willemite-II Si3N4, C atom occupying a N lattice site (C(N)), 1 of 16 replaced by PBE+D3 (remark: doubtful: it includes the strain energy of another functional's geometry) -> substitution energy 2.98 eV